Calculated properties

Calculations on Ga2Al2BAs5 in No. 160 with DFT-r2SCAN yield a calculated VBM–CBM gap of 0.40 eV.
With r²SCAN+D3(BJ), we obtain for C14H14N4O4 in P-1 (+4.5% biaxial strain in the (100) plane, other dimensions held) a calculated direct gap E_g,dir of 1.995 eV.